Formula  Symmetry  Theory  Electron band mass [mₑ]
Cs2KRhF6  Fm-3m  r²SCAN  3.70
thulium cadmium sulfide (Tm2CdS4)  Fd-3m  r²SCAN  0.27
rubidium dysprosium erbium oxide (Rb3Dy2ErO6)  C2/m  r²SCAN  0.58
C6H8O5  P2/c  r2SCAN+rVV10  1.50
Pr4NS3Cl3  P63mc  r²SCAN  3.40
Cs2NpBr4F2  C2/m  r2SCAN+rVV10  10.00
cesium sodium osmium chloride (CsNaOsCl6)  C2  r2SCAN+rVV10  33.00
RbTcHCl6  P1  r2SCAN+rVV10  17.00
NaMgInBr6  P-31c  r2SCAN+rVV10  0.61
Tl3PmBi2S6  C2/m  r2SCAN+rVV10  0.26
SiSe2  P21/c  r2SCAN+rVV10  1.40
Cs2MnP2Se6  P21/c  r2SCAN+rVV10  2.20
Tl3Sc(PO4)2  P-3m1  r²SCAN  0.65
C6H9Br2IN2  P-1  r2SCAN+rVV10  8.90
NaCmNb4O12  I4/mmm  r²SCAN  0.48
C14H16N2OPd  P-1  r2SCAN+rVV10  14.00
Na2SnSiO4(CO3)  P21/m  r²SCAN  0.61
indium chromium vanadium chloride (InCrVCl6)  P312  r2SCAN+U+rVV10  2.90
rubidium bismuth oxide (RbBiO3)  R-3  r²SCAN  0.50
C20H16ClNO  P-1  r2SCAN+rVV10  5.10
YMgAlS4  Imma  r²SCAN  0.37
lithium plutonium fluoride (Li2PuF6)  P-31m  r²SCAN  47.00
Mn(H2PO4)2·4H2O  P-1  r2SCAN+U+rVV10  0.50
Sr2Bi2O2S3  C2/m  r²SCAN  0.45
barium zirconium tungsten oxide (BaZrWO6)  P-31c  r²SCAN  3.40
TlRuF6  R-3m  r²SCAN  23.00
CdZnGa4S8  P-4  r²SCAN  0.25
scandium molybdenum oxide (ScMoO2)  C2/c  r2SCAN+U  0.19
C11H13N5O5  P1  r2SCAN+rVV10  5.70
Zr2Ni2GaSb  I-42d  r²SCAN  0.69
Rb4Pa3PuS12  Im-3m  r2SCAN+rVV10  7.00
Ac2(CN2)NCl  Cmmm  r²SCAN  1.00